Simulation summary

We ran B3LYP-D4/C-PCM on the first transition state in the aqueous cleavage of the Si-O bond of Si(OSiH3)2(CH3)-OSiH3 (a cluster model of a low-k organosilicate) by HF2⁻ with NH4⁺ (3 further explicit waters, etchant at 1 mol/L, its parts already together, associative path; at this point: Si-F forms) and found that its Si-O bond distance (bond to the leaving group) is 1.723 Å, its imag. freq. (abs. value) is 101 cm-1, its bond-forming Si–F distance is 2.133 Å and its bond angle between the attacking and departing groups is 177 deg.

We ran RPBE//rev-vdW-DF2 on the reaction cyclo[CH(SiH3)CHCHCHCH]* → cyclo[CH(SiH2)CHCHCHCH]* + H* on Si/Ti-terminated C54-TiSi2(131) (axes a < b < c) (remark: not checked against measurements; an adsorbate has partly split) and found that its energy change of the surface reaction, each species adsorbed on its own is -0.07 eV.

We ran ωB97M-V//ωB97X-D3(BJ) on the insertion SnCl4(g) + SiCl2(g) → Sn(SiCl3)Cl3(g) and found that its heat of reaction ΔH at 298 K is -174.0 kJ mol⁻¹, its Gibbs free energy of reaction at 100 °C and 1 bar is -112.4 kJ mol⁻¹, its Gibbs free energy of reaction at 200 °C and 1 bar is -94.7 kJ mol⁻¹, its Gibbs free energy of reaction at 300 °C and 1 bar is -77.0 kJ mol⁻¹ and its Gibbs free energy of reaction at 400 °C and 1 bar is -59.3 kJ mol⁻¹.

When the reaction Mo(CO)6 → Mo(CO)5* + CO at a full inhibitor layer of butylamine (bound by BuNH2 → C4H11N*; 1.7 per nm²) on amorphous Si3N4 surface with 4.3 NH2 nm⁻² and 4.3 NH nm⁻² (surface cell area 1.16 nm²) is calculated with ωB97M-V//r2SCAN+rVV10 (remark: not checked against measurements; its edge-sharing tetrahedra may be unusually reactive; one patch of a glass that a learned potential made; the reference layer relaxed to a lower form; the slab has a lower form), the ETS relative to the separated reactants is 0.45 eV, the barrier height measured from the adsorbed state is 1.11 eV, the transition-state energy difference between the inhibited and uninhibited surfaces (inhibited − uninhibited, each at its best site) is -0.12 eV, the reaction energy with the products still adsorbed, referenced to the separated reactants is -0.41 eV and the reaction energy including product desorption, relative to the separated reactants is -0.15 eV.

We ran r2SCAN on zinc-blende-type GaN alloyed with Mg and Hf at cation fractions of 25% and 25%, respectively (fully relaxed, single Ga24Mg12Hf12N48 SQS) (remark: not checked against measurements) and found that its a is 4.663 Å.

When interstitial P in 3R-MoS2 (R3m) is calculated with HSE06 (remark: a lower state may be missing; this method missed its lab check), the (0/-1) level relative to the valence band maximum is 0.10 eV and the (0/-1) level's depth below the conduction band minimum is 1.24 eV.

When a Zn atom (bonded to 5 O; to 4 O without the defect; 3.49 Å from the defect) at an O vacancy holding two H (charge 0; as two H on metals; the missing O was bonded to 4 Zn; nearest metals Zn at 1.9 Å, Zn at 2.0 Å, Zn at 2.1 Å, Zn at 2.1 Å and Zn at 3.7 Å) in amorphous In-Ga-Zn oxide (In:Ga:Zn = 1:1:4) is calculated with r2SCAN (remark: such values missed their lab check; a learned potential made the glass; includes a lasting rearrangement of the glass), the ⁶⁷Zn NQCC (C_Q) is 16.5 MHz and the quadrupolar asymmetry parameter ηQ is 0.48.

We ran r2SCAN on a Zn atom (bonded to 4 O; 3.32 Å from the defect) at an O vacancy (charge 0; the missing O was bonded to 3 In and 1 Zn; nearest metals Zn at 1.8 Å, In at 2.1 Å, In at 2.6 Å, In at 2.7 Å and Ga at 3.1 Å) in a-In–Ga–Zn–O with cation ratio In:Ga:Zn = 4:2:3 (remark: not checked against measurements; a learned potential made the glass; with the core hole its sign may differ) and found that its initial-state Zn 1s core-level shift (CLS) from the mean Zn binding energy in the defect-free film is 0.01 eV and its initial-state Zn 1s core-level shift (CLS) from the same atom's binding energy in the pristine structure is 0.12 eV.

We ran r2SCAN+rVV10//rev-vdW-DF2 on the reaction AlCpI* → Al(Cp)* + I* on Al/Co-terminated CoAl(110) (remark: the same calculation in rev-vdW-DF2 missed its lab check; close to its periodic image, so may depend on the cell's size; an earlier saddle may be higher; the slab's lower magnetic state isn't used) and found that its intrinsic activation energy of the surface step, from the adsorbed reactant is 0.43 eV.

We ran PBEsol on r2SCAN+rVV10 geometries on a shorted capacitor of tetragonal (P4mm) PbZr0.5Ti0.5O3 (001) between Cu(001) electrodes (17 cation planes thick, ending in PbO, ordered alloy, fcc Cu strained to fit the film, single domain) (remark: the same calculation in r2SCAN+rVV10 missed its lab check; an interface reacted; includes any change in the interface's bonding) and found that its n-type Schottky barrier for P away from the electrode relative to P toward it is 0.13 eV.

We ran PBEsol on interstitial C diffusion in zirconium(IV) silicate (I41/amd) (path: the lowest for long-range travel along one line, charge +4) (remark: a rival form or path lies close; not checked against measurements) and found that its migration volume (positive if pressure raises the barrier) is 0.6 Å³, its dE_m/dε for in-plane biaxial strain, (001) plane (ε > 0 in tension) is 1 meV/%, its minimum strain derivative of the migration barrier over orientations, uniaxial stress along [100] (tensile strain positive) is -83 meV/% and its maximum strain derivative of the migration barrier over orientations, uniaxial stress along [100] (tensile strain positive) is 84 meV/%.

We ran HSE06 on S on W's site in free-standing monolayer WS2 (2H) under 2% biaxial compression (remark: not checked against measurements) and found that its formation energy when neutral (from α-S and bcc W) is 7.43 eV, its formation energy of the neutral defect under W-rich conditions is 8.78 eV and its formation energy of the neutral defect under S-rich conditions is 4.73 eV.

We ran LDA on antipolar orthorhombic HfO2 (Pbca) with 6.25 cat.% La, 6.25 cat.% Al and charge-compensating oxygen vacancies (3.12% of O sites) (fully relaxed, single Hf28La2Al2O62 SQS) (remark: not checked against measurements) and found that its min(apc, bpc, cpc) is 4.988 Å, its intermediate pseudocubic lattice parameter is 5.047 Å and its longest edge of the pseudocubic cell is 5.137 Å.

When an Ru atom inserted into amorphous AlN (ensemble mean over amorphous models, lowest-energy site in each) is calculated with r2SCAN (remark: not checked against measurements; a learned potential made the glass; charge or spin leaves the guest in some cells; inside a band), the (+4/+3) level relative to the valence band maximum is -0.43 eV and the (+3/+2) level relative to the valence band maximum is -0.06 eV.

When an ordered monolayer of the alcohol C12H26O (R-OH → RO* + ½ H2, R = dodecyl) on pristine Mo(110) (3.58 molecules per square nanometre, with 1 in the computational cell) is calculated with BEEF-vdW on rev-vdW-DF2 geometries (remark: this kind of calculation missed its lab check; such changes were mostly too negative), the work function shift ΔΦ on coating is -1.56 eV.

When the β polymorph of Ga2O3 (C2/m) with 6.3×10²⁰ zirconium atoms per cm³ in place of 1.67% of its gallium atoms (ordered neutral dopants, site CN = 6 (O neighbors), undoped-host lattice (r2SCAN), w/o SOC) is calculated with TASK on r2SCAN geometries (remark: the same calculation in HSE06 missed its lab check), the shift of the absorption onset to higher energy on filling the rigid bands of the undoped host with as many electrons is 0.781 eV, the electron effective mass from the plasma frequency (undoped host, rigid bands, same n) is 0.406 m_e and the unscreened plasma energy of the undoped host in the rigid-band approximation at the same electron concentration is 1.47 eV.

When perovskite-type SrTiO3 in which calcium replaces 4 of the strontium atoms in 8 formula units (one quasi-random cell, (001) film at -1% biaxial strain, space group Pm) is calculated with r2SCAN+rVV10 (remark: not checked against measurements; for one orientation of the dopants), the theoretical VBM–CBM gap is 2.57 eV.

When atomic Si adsorbed on Si-terminated CoSi2(111) precovered with 16.1 Si per nm² (supercell area of 1.49 nm²) is calculated with RPBE//rev-vdW-DF2 (remark: the same calculation in rev-vdW-DF2 missed its lab check on clean surfaces), the formation energy ΔEf with respect to gaseous SiH4 and H2 is 0.42 eV.

When an O vacancy (charge +1; the missing O was bonded to 2 In and 1 Zn; nearest metals In at 1.9 Å, In at 2.0 Å, Zn at 2.1 Å, Zn at 3.4 Å and Zn at 3.4 Å) in a-In-Zn-O (cation ratio In:Zn = 1:1) is calculated with r2SCAN (remark: not checked against measurements; a learned potential made the glass; it may ionize in a larger cell; this form is never the stable one in HSE06), the standard deviation of the complete electron paramagnetic resonance line shape from hyperfine coupling to indium, gallium and hydrogen nuclei is 308.9 mT, the rms EPR linewidth ΔB_rms (whole pattern, In, Ga and H hyperfine structure, top-contributing nucleus left out) is 66.5 mT and the spin participation ratio (as a fraction of a cell of about 160 atoms) is 0.067.

We ran ωB97M-V/SMD//B3LYP-D4 on the acid-assisted hydrolytic rupture of the Si–Cl bond in Si(SiH3)3–Cl (a cluster mimicking halogen-etched silicon) by the H3O⁺ ion in aqueous media (3 added explicit waters, c(etchant) = 1 mol/L, along the associative path) (remark: this method missed its lab check; probably too high, as the hydronium must stay beside the bond) and found that its Gibbs free energy barrier at 25 °C (largest rise from the reactants or any preceding minimum) is 78.2 kJ mol⁻¹, its log10 of the Eyring rate constant per bond (s⁻¹) at 25 °C and 1 M etchant is -0.9 and its common logarithm of the per-bond second-order rate constant k2 in L mol⁻¹ s⁻¹ (Eyring theory, 25 °C, infinite dilution) is -0.9.

When the reaction O-H* + Hf(NMe2)4 → O-Hf(NMe2)3* + HNMe2 (Hf(NMe2)4 = tetrakis(dimethylamido)hafnium) at a full inhibitor layer of 1,3-dimethylimidazol-2-ylidene (bound by IMe + H* → C5H9N2*; 0.7 per nm²) on amorphous SiO2 with 4.1 OH/nm² (in-plane cell area 1.45 nm², pressure of the gas 10 Pa) is calculated with transition-state theory on rev-vdW-DF2//r2SCAN+rVV10 (remark: not checked against measurements; from a constrained structure, not a true saddle; one patch of a glass that a learned potential made; the slab has a lower form; with estimated vibrations), the Arrhenius activation energy of the surface reaction starting from the adsorbed state at 250 °C is 0.57 eV, the log10(k/s⁻¹) from the adsorbed state at 250 °C is 7.6, the decadic logarithm of the reverse reaction rate constant, k in s⁻¹, at 250 °C is 0.2 and the log10 of the reaction probability at 250 °C is -4.8.

We ran PBEsol on HSE06 geometries on the point defect Fe_{Si} in 4H-carborundum (P63mc) (4H polytype, charge +1, spin 3/2, on the hexagonal site of Si, about C3v symmetry, nucleus: C with 3 Si at 1.87 to 1.88 Å and 1 Fe at 1.94 Å, 1.94 Å from the atom with the most spin) (remark: the ground state is unsure; not a gapped ground state in this method) and found that its carbon-13 contact hyperfine coupling is 9.42 MHz, its ¹³C anisotropic hyperfine parameter b (A∥ = a + 2b) is 4.78 MHz and its net unpaired spin inside the atomic Voronoi polyhedron is 0.188 electrons.

When atomic Br adsorbed on bare NiSi(010), in the setting Pnma, whose b is the shortest axis (coverage of 0.89 nm⁻²) is calculated with vdW-DF2 (remark: the thin slab distorts; the surface is metastable, as it has a lower form), the shortest adsorbate–surface Br–Si distance is 2.35 Å.

We ran HSE06 on r2SCAN geometries on an O atom (bonded to 2 In and 1 Ga at 1.83 to 2.21 Å) in a-In–Ga–Zn–O with cation ratio In:Ga:Zn = 4:1:1 (pristine structure from quench run 1) (remark: such values missed their lab check; a learned potential made the glass) and found that its C_Q(¹⁷O) is 5.11 MHz.

We ran ωB97M-V//ωB97X-D3(BJ) on the gas-phase dissociation ZnMe(SH)⁻ → ZnMe⁻ + SH (remark: not checked against measurements) and found that its ΔE of dissociation at 0 K is 2.92 eV.

We ran HSE06 on r2SCAN+rVV10 geometries on m-phase HfO2 with P21/c symmetry (lattice-matched to the polar phase's (111) plane under +1% biaxial strain, in its own preferred orientation by energy) (remark: not checked against measurements) and found that its theoretical VBM–CBM gap is 5.94 eV.

When the reaction O-[C4H12NSi]* + Zr(NMe2)4 → O-Zr(NMe2)3* + [C4H12NSi]NMe2* (Zr(NMe2)4 = tetrakis(dimethylamido)zirconium) at a full inhibitor layer of bis(dimethylamino)dimethylsilane (bound by SiMe2(NMe2)2 + H* → SiC4H12N* + C2H7N; 2.3 per nm²), less one molecule per cell, on hydroxylated m-ZrO2(-111) surface (4.5 bridging OH/nm²) (in-plane cell area 1.33 nm², pressure of the gas 10 Pa) is calculated with transition-state theory on optB88-vdW//r2SCAN+rVV10 (remark: not checked against measurements; an unconfirmed saddle; with estimated vibrations), the log10(k/s⁻¹) from the adsorbed state at 250 °C is -24.5.

We ran r2SCAN on the point defect v_{Al} in aluminium nitride (spin magnetic moments of 3 and 2 μB in charge states 0 and -1, respectively) (remark: such barriers missed their lab check, and real ones can be far lower) and found that its Marcus activation energy for hole capture by the defect in charge state -1 is 0.53 eV.

When the surface reaction N2H4(ads) → 2 NH2(ads) on Ru(0001) with 1.9 preadsorbed acetylacetonate ligands per nm² (1.59 nm² cell, acac: acetylacetonate) is calculated with r2SCAN+rVV10//rev-vdW-DF2 (remark: the same calculation in rev-vdW-DF2 missed its lab check on clean surfaces' barriers; the clean surface's cell may differ in width), the ETS(covered) − ETS(clean), both relative to the gas phase is -0.24 eV.

We ran transition-state theory on HSE06-D3(BJ)//r2SCAN+rVV10 on the etch step CH2F2(g) → CH2F (on 1 O and 1 Zn) + F (on 1 Zn) (CH2F2 breaking its C-F bond) on clean wurtzite ZnO(10-10) surface (cell area 1.34 nm²) (remark: not checked against measurements) and found that its log10 of the rate of passage through the TS in s⁻¹ per free site from the gas-phase reactant at 1 Torr and 25 °C is -17.3, its log10 of the rate of passage through the TS in s⁻¹ per free site from the gas-phase reactant at 1 Torr and 250 °C is -9.1, its log10 of the rate of passage through the TS in s⁻¹ per free site from the gas-phase reactant at 1 Torr and 600 °C is -4.4, its log10(k/s⁻¹) for barrier crossing from the adsorbed state at 25 °C is -14.7, its log10(k/s⁻¹) for barrier crossing from the adsorbed state at 250 °C is -2.9 and its log10(k/s⁻¹) for barrier crossing from the adsorbed state at 600 °C is 3.4.

When the point defect Hf_{In} in c-diindium trioxide (In position of site symmetry C2, defect charge +1, defect density 1E20/cm³, electron-phonon scattering not included) is calculated with HSE06 (partly with r2SCAN force constants) + T-matrix and Boltzmann transport (remark: the same calculation in r2SCAN missed its lab check on dopants that give free carriers; the defect's scattering is probably a little low), the decrease in the lattice contribution to the thermal conductivity at room temperature is 4.0 % and the Δ(1/κ) at room temperature is 3.3 m K/kW.

When the reaction [C2H3O2]H* + Ru(EtCp)2 → [C2H3O2]Ru(EtCp)* + EtCpH (Ru(EtCp)2 = bis(ethylcyclopentadienyl)ruthenium) at a full inhibitor layer of acetic acid (bound by AcOH + OH* → C2H3O2* + H2O; 3.9 per nm²) on amorphous Ta2O5 with 4.7 OH per nm² (1.27 nm² cell, gas at 10 Pa) is calculated with transition-state theory on optB88-vdW//r2SCAN+rVV10 (remark: not checked against measurements; one patch of a glass that a learned potential made; the reference layer relaxed to a lower form; the slab has a lower form; with estimated vibrations), the Arrhenius activation energy of the surface reaction starting from the adsorbed state at 250 °C is 1.50 eV, the log10(k/s⁻¹) from the adsorbed state at 250 °C is -0.6, the decadic logarithm of the reverse reaction rate constant, k in s⁻¹, at 250 °C is 7.2, the Arrhenius desorption energy E_des of the gaseous product, T = 250 °C is 0.94 eV, the decadic logarithm of the rate constant for release of the gaseous product from the surface in s⁻¹ at 250 °C is 6.0 and the log10 of the reaction probability at 250 °C is -10.8.